With BSE on r2SCAN, we obtain for OF2 (Imm2) an O K-edge linear dichroism of 24.07 Mb and a BSE core-exciton binding energy of the first O K-edge peak of 8.4 eV.

With BSE on r2SCAN, we obtain for Ga4(O2)F10 (C2/m) an O K-edge linear dichroism of 15.03 Mb and a BSE core-exciton binding energy of the first O K-edge peak of 5.0 eV.

Calculations on (OF3)(PF6) (P63) with BSE on r2SCAN yield an O K-edge linear dichroism of 16.30 Mb and a BSE core-exciton binding energy of the first O K-edge peak of 4.3 eV.

Calculations on calcite-type AlBO3 with BSE on r2SCAN yield an O K-edge linear dichroism of 2.73 Mb and a BSE core-exciton binding energy of the first O K-edge peak of 2.7 eV.